{"compound": "Mg2MnPd6", "space_group": "P4_2/mnm", "method": "r²SCAN with spin–orbit coupling", "magnetocrystalline anisotropy constant [MJ/m³]": 0.055, "magnetic anisotropy energy (MAE) [meV per magnetic atom]": 0.047, "μ₀H_a [T]": 0.36, "hardness parameter κ": 0.68, "theoretical (BH)_max [kJ/m³]": 29}
{"compound": "Ta2FePt", "space_group": "P4/mmm", "method": "r²SCAN with spin–orbit coupling", "magnetocrystalline anisotropy constant [MJ/m³]": -1.31, "magnetic anisotropy energy (MAE) [meV per magnetic atom]": -0.50}
{"compound": "η-Fe5Si3", "method": "r²SCAN with spin–orbit coupling", "magnetocrystalline anisotropy constant [MJ/m³]": 0.14, "magnetic anisotropy energy (MAE) [meV per magnetic atom]": 0.016}
{"compound": "Cs2LaGdO4", "space_group": "P-3m1", "method": "r²SCAN with spin–orbit coupling", "magnetocrystalline anisotropy constant [MJ/m³]": 0.033, "magnetic anisotropy energy (MAE) [meV per magnetic atom]": 0.033}
{"compound": "CrBON", "space_group": "Pmc2_1", "method": "r²SCAN with spin–orbit coupling", "magnetocrystalline anisotropy constant [MJ/m³]": 0.36, "magnetic anisotropy energy (MAE) [meV per magnetic atom]": 0.075}
{"compound": "Fe4Rh", "space_group": "I4/mmm", "method": "r²SCAN with spin–orbit coupling", "magnetocrystalline anisotropy constant [MJ/m³]": -0.054, "magnetic anisotropy energy (MAE) [meV per magnetic atom]": -0.0052}
{"compound": "CoRu3", "space_group": "P-6m2", "method": "r²SCAN with spin–orbit coupling", "magnetocrystalline anisotropy constant [MJ/m³]": -0.59, "magnetic anisotropy energy (MAE) [meV per magnetic atom]": -0.19}
{"compound": "SrReF6", "space_group": "Fm-3m", "method": "r²SCAN with spin–orbit coupling", "magnetocrystalline anisotropy constant [MJ/m³]": -0.12, "magnetic anisotropy energy (MAE) [meV per magnetic atom]": -0.12}